Computed values

Within ωB97M-V//r2SCAN+rVV10, the ligand transfer F* + SnCl2 → Cl* + SnFCl, which hands Cl to a top Hf atom (originally bonded to 5 F and 3 O) on F-covered monoclinic HfO2(-111), 18.3 F atoms/nm² (lateral cell area of 1.31 nm²) (remark: not checked against measurements; the product has a lower form; the starting site has a lower form; the surface is metastable, as it has a lower form) is found to have an E_rxn, isolated reactants to isolated products of 2.38 eV.